{"formula": "single V atom on free-standing ML 1H-MoTe2 with one empty Te column", "xc": "rev-vdW-DF2 on r2SCAN+rVV10 geometries", "remark": "the same calculation in r2SCAN+rVV10 missed its lab check", "adsorption energy at the most stable site, relative to the isolated atom (positive = bound) [eV]": 4.53, "saddle-point energy for passing through, measured from the free-atom limit [eV]": -3.61, "energy at the most stable site relative to an adatom on the pristine sheet [eV]": -2.52, "energy change from an adatom on the pristine sheet to the transition state for crossing the sheet [eV]": -1.60}
{"formula": "clean AlN(10-10)", "case": "surface Al atom (bonded to 3 N, and to C of the adsorbate; 0.1 Å above the adsorbate-free surface's top heavy atom) beside the adsorbed product of the step ZnEt2 → ZnEt* + Et*, adsorbed at an areal density of 1.08/nm²", "xc": "PBEsol ΔSCF on r2SCAN+rVV10 geometries", "remark": "its lab check passed, but had no case like this; its calibration, in a metal, may not carry over; the product may have lower forms", "binding energy E_b of the aluminum 2p3/2 level with respect to the vacuum level of the surface without adsorbates (calibrated to one measured line) [eV]": 77.48}
{"formula": "(Zn, Ti) co-doped layered hexagonal AlN with 16.7% Zn and 16.7% Ti on the cation sites, layers held flat", "case": "+2% biaxial strain relative to the wurtzite phase's (0001) plane, one Al32Zn8Ti8N48 SQS cell", "xc": "GGA-PBEsol", "remark": "not checked against measurements", "a-axis lattice parameter [Å]": 3.232, "unit-cell edge c [Å]": 4.402}
{"formula": "ZB gallium arsenide", "case": "W substitutional on Ga (WGa), charge 0, spin 1/2, about D2d symmetry, nucleus: Ga with 4 As at 2.45 to 2.47 Å, 4.02 Å from the atom with the most spin, mean of 8 alike", "xc": "PBEsol on HSE06 geometries", "remark": "the ground state is unsure; the isotropic part lacks core polarization", "isotropic hyperfine parameter a(⁶⁹Ga) [MHz]": 20.8, "axial hyperfine coupling constant b of ⁶⁹Ga (with A∥ = a + 2b) [MHz]": 1.47}
{"formula": "wurtzite gallium nitride", "sg": "P63mc, no. 186", "case": "Al substitutional on Ga neighboring a F substitutional on N (AlGa–FN), charge +1, spin 1/2, about Cs symmetry, nucleus: N with 4 Ga at 1.94 Å, 1.94 Å from the atom with the most spin", "xc": "DD-PBE0 on HSE06 geometries", "remark": "this charge is never the stable one", "isotropic hyperfine parameter A_iso of ¹⁴N [MHz]": 31.1, "axial part b of the ¹⁴N hyperfine interaction (A∥ = a_iso + 2b) [MHz]": 3.55, "quadrupolar coupling constant C_Q for nitrogen-14 [MHz]": -0.12, "spin density integrated over the atom's Voronoi cell [electrons]": 0.078}
{"formula": "anatase TiO2(001) with a terminal hydroxyl coverage of 4.7 OH/nm²", "case": "reaction O-Ti(OtBu)3* + H2O → O-Ti(OH)(OtBu)2* + tBuOH (co-reactant's ligand exchange; following O-H* + Ti(OtBu)4 → O-Ti(OtBu)3* + tBuOH; the grafted Ti is bonded to one O and one OH of the surface), 1.28 nm² simulation cell", "xc": "RPBE//r2SCAN+rVV10", "remark": "r2SCAN+rVV10 missed its lab check on barriers", "activation energy from the adsorbed state [eV]": 0.77, "energy of the transition state above the separated reactants [eV]": 0.32, "reverse activation barrier measured from the adsorbed final state [eV]": -0.01}
{"formula": "(110) face of bare tantalum", "case": "ordered monolayer of the thiol C11H22S (R-SH → RS* + ½ H2, R = undec-10-enyl)", "xc": "rev-vdW-DF2", "remark": "this kind of calculation missed its lab check", "energetically most favorable coverage on a per-molecule basis (out of 3.72, 4.35 and 5.21) [molecules/nm²]": 3.72}
{"formula": "a 5-atom W cluster on bare C54-TiSi2(001)", "case": "unreacted with the surface", "xc": "r2SCAN+rVV10", "remark": "this method missed its lab check; rests on an intact structure that is metastable against reacting with the surface; the thin slab distorts; the surface is metastable, as it has a lower form", "energy of the non-flat (heaped or upright) geometry referenced to the flat-lying geometry [eV]": -0.35}
{"formula": "S diffusion along the (11-22)[1-100] symmetric tilt grain boundary in hcp Ru", "xc": "RPBE", "remark": "the same calculation in r2SCAN missed its lab check", "ΔE for moving the solute from its most stable bulk Ru site to the segregation site (negative = downhill) [eV]": -0.82}
{"formula": "bilayer ZnBr2 on SnS2 (CdI2-type, parallel, AbC BcA)", "case": "stacking listed bottom to top, anions in uppercase, layers strained to a common in-plane lattice constant", "xc": "DFT-LDA", "remark": "not checked against measurements", "computed E_gap [eV]": 1.44}
{"formula": "RhSi (rhodium silicide)", "sg": "Pnma, no. 62", "case": "interstitial Os diffusion, lattice parameters b < a < c", "xc": "r²SCAN", "net Bader charge of the Os atom in the transition state [e]": -1.05, "local magnetic moment on Os in the transition state [μB]": 0, "defect relaxation volume in the saddle-point configuration [Å^3]": 20.3, "minimum Os-Si distance at the transition state [Å]": 2.26, "minimum Os-Rh distance at the transition state [Å]": 2.53}
{"formula": "surface-bound SiH3SiH2 on silicon-terminated Mo5Si3(110)", "xc": "rev-vdW-DF2", "shortest adsorbate-surface Si-Si bond length [Å]": 2.28}
{"formula": "monoclinic HfO2", "sg": "P21/c", "case": "In on Hf's site next to Lu on Hf's site, net spin 0 μB at charge 0 and 1 μB at charge -1", "xc": "r²SCAN", "remark": "one charge is never the lowest (negative U); one vibration describes it poorly; the host also self-traps holes; from an extrapolated curve; such barriers missed their lab check, and real ones can be far lower", "ΔE_b for hole capture, q = -1 (classical, from potential energy curves along the configuration coordinate) [eV]": 0.58, "activation barrier for capture of a hole at charge -1, Marcus model [eV]": 0.58}
{"formula": "interstitial H in amorphous Ga-Zn-O with an Ga/Zn atomic ratio of 1/5", "case": "simulation cell of 150 atoms, sample ID 2", "xc": "HSE", "remark": "a learned potential made the glass; not checked against measurements; the RPA puts such levels lower in energy", "depth of the (+1/-1) level below the conduction band edge with each charge state at its most stable site and only the hydride counted at -1 [eV]": -0.52, "CTL (+1/-1) depth from the CBM, most stable site at each charge [eV]": -0.52}
{"formula": "HfZrO4", "sg": "Pc", "case": "vacancy of O next to a vacancy of Zr, on the O site with 1 Hf + 2 Zr neighbours at a mean 2.11 Å, net spin 1 μB at charge +1 and 0 μB at charge 0, in a metastable form at charge +1", "xc": "HISS", "remark": "the host also self-traps holes; such barriers missed their lab check, and real ones can be far lower", "activation barrier for capture of a hole at charge 0, Marcus model [eV]": 0.00}
{"formula": "SiO2/4H-SiC(11-20) interface", "case": "O atom (bonded to 2 Si at 1.64 to 1.65 Å with an angle of 144°; 2.4 Å from the defect's centre; 3.9 Å into the amorphous SiO2 from the interface) at an O vacancy (charge 0; 3.9 Å into the amorphous SiO2 from the interface) in a stack", "xc": "PBEsol ΔSCF on HSE06 geometries", "remark": "atoms' shifts narrowly missed their lab check; one small model of the interface", "ΔE_B(O 1s) referenced to the average line position inside the a-SiO2 layer without the defect [eV]": -0.20, "initial-state component of the O 1s binding-energy shift, referenced to the average peak position inside the pristine a-SiO2 [eV]": 0.16, "core-hole relaxation contribution to the O 1s chemical shift vs. the defect-free a-SiO2 interior average [eV]": -0.36}
{"formula": "GeSe with an amorphous structure", "case": "reaction Ge-Ge + H2O → Ge-OH + H-Ge of one molecule with one Ge-Ge bond, at the saddle point for a chosen 2.47 Å Ge–Ge bond whose attacked Ge is bonded to 2 Se and 2 Ge and whose leaving Ge is bonded to 2 Se and 2 Ge at 91°, 102° and 151° to it", "xc": "r2SCAN+rVV10", "remark": "a learned potential made the glass", "partial charge of the attacked germanium from Bader analysis [e]": 0.93, "AIM charge on the departing germanium atom [e]": 0.56, "Bader charge q of the O from the incoming molecule [e]": -1.20, "partial charge (Bader) on the transferred H [e]": 0.20}
{"formula": "4H-silicon carbide", "case": "Sc substitutional on Si neighboring O at an interstitial site (Sc_{Si}–O_{i}), polytype 4H, total charge Q = -1, local symmetry Cs", "xc": "HSE06 at r2SCAN's lattice", "length of the defect's O-C bond [Å]": 1.400}
{"formula": "adsorbate-free Co(0001)", "case": "reaction Co(C5H5)(CO)* → Co(C5H5)* + CO* (further dissociation; following CoCp(CO)2 → Co(C5H5)(CO)* + CO*; the grafted Co is bonded to four Co of the surface), 0.84 nm² simulation cell", "xc": "transition-state theory on rev-vdW-DF2//r2SCAN+rVV10", "remark": "not checked against measurements", "log k (base 10, s⁻¹), 100 °C": 7.4, "log k (base 10, s⁻¹), 200 °C": 8.8, "log k (base 10, s⁻¹), 300 °C": 9.7, "log k (base 10, s⁻¹), 400 °C": 10.3}
{"formula": "the reaction CHCHCCH* → CHCCHC* + H* on Ir(100)", "xc": "optB88-vdW//rev-vdW-DF2", "remark": "not checked against measurements", "surface reaction energy ΔE, each adsorbate in its own cell [eV]": 0.24}
{"formula": "beta-gallium(III) oxide", "sg": "C2/m, no. 12", "case": "S substitutional on O neighboring a native O interstitial (S_{O}–O_{i}), global-minimum configuration found for each charge state", "xc": "HSE", "remark": "not checked against measurements", "minimum principal component of the elastic dipole tensor for q = 0 (positive = expansive) [eV]": 18.6, "middle principal value of the elastic dipole tensor P_ij at q = 0 (positive = expands the crystal) [eV]": 21.2, "largest eigenvalue of the defect force-dipole tensor at charge 0 (positive when the defect expands the lattice) [eV]": 29.8}
{"formula": "polar o-phase of Hf0.5Zr0.5O2 (Pca2₁)", "case": "on a (101) polar-phase template at +3% epitaxial strain, in its own energetically favored orientation, one Hf16Zr16O64 quasirandom configuration", "xc": "r2SCAN+rVV10", "effective coordination number of hafnium": 6.6, "d_mean(Hf), bond length [Å]": 2.145, "effective coordination number of zirconium": 6.5, "d_mean(Zr), bond length [Å]": 2.154, "effective coordination number of oxygen": 3.3, "d_mean(O), bond length [Å]": 2.151}
{"formula": "substitutional silicon at the Hf site in the 180° polarization domain wall lying on (010) in Pca2_1 HfO2", "case": "tetragonal pattern preserved, polar layers aligned, ε = +1% biaxial ⊥ polar axis, q = 0, site (0, 0, 0) in the non-polar parent cell, 53 Å² of wall per defect, O kept within its cation tetrahedron during wall motion", "xc": "LDA on r2SCAN+rVV10 geometries", "remark": "not checked against measurements; the wall slides freely from some places", "overall DW propagation barrier across the defect site (easier direction) [eV]": 1.073, "overall DW propagation barrier across the defect site (harder direction) [eV]": 1.074}
{"formula": "Sr/W co-substituted Pca2₁ HfO2 (Sr on 6.25% of cation sites, W on 6.25% of cation sites)", "case": "fully relaxed Hf28Sr2W2O64 supercell, one special quasi-random structure", "xc": "DFT-LDA", "remark": "not checked against measurements", "average ion-clamped dielectric constant ε_∞": 5.29}